We ran r2SCAN with spin–orbit coupling on triclinic PbC12N4H10Br2 (space group P-1) and found that its spin splitting of the valence band is 0.00 meV, its α (VB spin splitting) is 0.00 eV Å, its spin splitting ΔCB is 0.00 meV and its spin-splitting coefficient α for conduction electrons is 0.00 eV Å.
We ran r2SCAN+rVV10 shifted to the HSE06 gap on triclinic SrMo2O5(SeO3)2 (space group P-1) and found that its direct-transition absorption onset at α = 1 × 10⁴ cm⁻¹ is 3.85 eV, its theoretical absorption edge offset above Eg is 0.16 eV, its direct-transition absorption onset at α = 10 × 10⁴ cm⁻¹ is 4.31 eV, its direct absorption coefficient at 589 nm is 0.00 per μm and its limiting efficiency of a 0.5-micrometre-thick solar cell based on the direct absorption spectrum is 0.2 %.